[DD-r2SCAN] monoclinic HfO2 (space group P21/c), P on Hf's site, net spin 1 μB at charge 0 and 0 μB at charge -1 (remark: one charge is never the lowest (negative U); such values missed their lab check): PL FWHM (0 K, electron capture, initial charge 0) = 0.66 eV
[HSE] β-silicon nitride (space group P6_3/m, #176), Mg–vacancy complex (Mg_{Si}–V_{N}), 3-fold Si-coordinated N site, mean distance 1.74 Å, total magnetic moment 1 μB for q = -2 and 0 μB for q = -3 (remark: the pair isn't bound at some charges; such values missed their lab check): FWHM at 0 K of the luminescence from hole capture by a centre of charge -3 = 0.56 eV
[DD-r2SCAN] 4H-silicon carbide, interstitial W atom (W_{i}), spin state with total moment 1 μB for defect charge +3 and 0 μB for defect charge +2 (remark: such values missed their lab check): PL FWHM (0 K, electron capture, initial charge +3) = 0.34 eV